With optB88-vdW//r2SCAN+rVV10, we obtain for the reaction MoCl5 → MoCl4* + Cl* at a full inhibitor layer of (dimethylamino)trimethylsilane (bound by SiMe3(NMe2) → SiC5H14N* + ½ H2; 1.9 per nm²), less one molecule per cell, on clean Ru(0001) surface (simulation cell cross-section 1.57 nm²) (remark: not checked against measurements; its electronic state is in doubt; other bonds change too) a ΔE_r for forming the adsorbed products from the non-interacting reactants of -5.62 eV.
With binary-encounter-Bethe (BEB) theory on Hartree-Fock orbitals with an ωB97M-V threshold, we obtain for gaseous HfF4(NH3) (name: amminetetrafluorohafnium) (remark: not checked against measurements; Hartree-Fock's electronic state may differ from DFT's) a total electron impact ionisation cross-section at 200 eV of 8.72 Å², a total electron impact ionisation cross-section at 500 eV of 5.75 Å² and a total electron impact ionisation cross-section at 1000 eV of 3.66 Å².